First-principles data

| Compound | Space group | Functional | Remark | Total magnetic moment per atom [μB/atom] |
|---|---|---|---|---|
| triclinic Y$_{12}$Gd$_4$O$_{23}$ | P1, #1 | r2SCAN | the magnetic order is undecided | 0.0 |
| CuMo₂SbO₈ | C2/c, monoclinic | r2SCAN | - | 0.0 |
| monoclinic ScNdSrGeO$_6$ | Pc, #7 | r2SCAN | 4f moments left out | 0.0 |
| trigonal Al$_6$TlZr$_6$C$_9$Sb$_2$ | P$\bar{3}$m1, #164 | r²SCAN+rVV10 | - | 0.0 |
| D03 WTa$_3$ | - | r2SCAN | - | 0.0 |
| rhombohedral Al$_7$Ga$_6$Sb$_{13}$ | R3, #146 | r²SCAN+rVV10 | - | 0.0 |
| rhombohedral ScLuN$_2$ | R$\bar{3}$m, #166 | r2SCAN | - | 0.0 |
| tetragonal TiThSi | I4/mmm, #139 | r2SCAN | - | 0.0 |
| monoclinic ZnTeO$_4$ | P2$_1$/c, #14 | r2SCAN | - | 0.0 |
| tetragonal GaZn$_5$Ir$_9$Si$_3$ | P4mm, #99 | r2SCAN | - | 0.0 |
| monoclinic Sb$_2$SiO$_5$ | C2/c, #15 | HSE06 | - | 0.0 |
| rhombohedral Y$_3$N$_2$F$_3$ | R$\bar{3}$m, #166 | r2SCAN | - | 0.0 |
| tetragonal Cu$_2$NaSbSe$_4$ | I$\bar{4}$2m, #121 | HSE06 | - | 0.0 |
| trigonal AgRa$_6$S$_5$ | P$\bar{3}$m1, #164 | r²SCAN+rVV10 | - | 0.0 |
| monoclinic CaLiNaSiTe$_4$ | P2$_1$/m, #11 | HSE06 | - | 0.0 |
| tetragonal ZrSi | I4$_1$/amd, #141 | r2SCAN | - | 0.0 |